bare rutile TiO2(110), ligand transfer O* + NbF5 → O-NbF4* + F*, which hands F to a top Ti atom (originally bonded to 5 O), 1.15 nm² cell by r2SCAN+rVV10 (remark: sensitive to the slab's thickness) -> F-Ti distance at the transition state (a bond that the reaction forms) 1.82 Å, Nb-O distance at the transition state (a bond that the reaction forms) 2.03 Å, Nb-F distance at the transition state (a bond that the reaction breaks) 2.59 Å, lower bound on the transition state's imaginary frequency 76 cm-1